Computed values

Compound & Symmetry & System & Theory & Remark & Result \\
\hline
CH3 adsorbed on Ir(111), with a quarter layer of O in fcc hollows (2×2) & - & coverage 0.98 per nm², intact & r2SCAN+rVV10 & - & length of the shortest adsorbate-to-surface C-Ir bond 2.10 Å; largest Δr(C–H) upon adsorption 0.012 Å \\
GaN (wurtzite), Sc content 41.7% of cation sites & - & σ = 0, Ga$_{28}$Sc$_{20}$N$_{48}$ SQS (one configuration), homogeneous P reversal, wurtzite → h-BN-like → inverted wurtzite & DFT-r2SCAN & - & P$_{sp}$ (half the switching charge along c) 111.9 μC/cm2 \\
Cu3Au-type TiIr$_3$ & - & - & DFT-r2SCAN & not checked against measurements & A$_{FS}$ (sum of spin-up and spin-down) 38.0 Å⁻²; ⟨v$_F$⟩ 5.92 ×10⁵ m/s; density of states at the Fermi level 0.712 states/(eV atom) \\
cleavage of iodine from surface-bound SiBr$_3$I, with SiBr$_3$ and I both staying adsorbed, on NbSi$_2$(10-12) terminated by silicon & - & - & rev-vdW-DF2 & not checked against measurements & reaction energy E$_{rxn}$, non-interacting separate adsorbates -1.57 eV \\
a free-standing (010) film of 6 cation layers cut from polar orthorhombic (Pca21) ZrO2 & - & polar axis c, 1×2 cell, bare & r2SCAN+rVV10 & not checked against measurements & mean M–(μ_2-O) bond distance on the face with the lower vacuum energy level 1.99 Å; mean net Bader charge of O with 2 nearest-neighbor cations at the face with the lower E$_{vac}$ -1.23 e; mean M–(μ_4-O) bond distance on the face with the lower vacuum energy level 2.24 Å; mean net Bader charge of O with 4 nearest-neighbor cations at the face with the lower E$_{vac}$ -1.38 e \\
wurtzite-type GaN with zinc substituted on 25% and zirconium on 25% of the cation sites & - & fully relaxed, single Ga$_{24}$Zn$_{12}$Zr$_{12}$N$_{48}$ SQS & DFT-HSE06 & not checked against measurements & c-axis longitudinal speed of sound under open-circuit conditions 6.41 km s⁻¹ \\
alpha-quartz silica & P3$_2$21 & oxygen vacancy adjacent to an oxygen vacancy, charge +1, spin 1/2, about C1 symmetry, nucleus: Si with 4 O at 1.61 to 1.62 Å, 3.07 Å from the atom with the most spin & DFT-HSE06 & this charge is never the stable one; the isotropic part lacks core polarization & smallest-magnitude principal value of the ²⁹Si hyperfine tensor -21.7 MHz; ²⁹Si hyperfine parameter A$_2$ (principal values ordered by magnitude) -21.8 MHz; ²⁹Si principal hyperfine coupling constant of largest magnitude -27.1 MHz \\
LuCuAs$_2$ & P4/nmm & at the r2SCAN equilibrium geometry & HSE06 + Boltzmann transport with a constant mean free path & the same calculation in r2SCAN missed its lab check; the mean Hall coefficient's sign depends on the scattering that is assumed; so anisotropic that a polycrystal's value can lie far from the mean; numerically unsure, as it hardly conducts in one direction & ordinary R$_H$ (B ∥ a, B → 0, 295 K) -1.92 ×10⁻¹⁰ m³/C; R$_H$ (ordinary, B → 0, B ∥ c, T = 295 K, negative if electron-like) 2.29 ×10⁻¹⁰ m³/C; low-field ordinary Hall constant at 295 K, averaged over field directions (positive if hole-like) -0.514 ×10⁻¹⁰ m³/C \\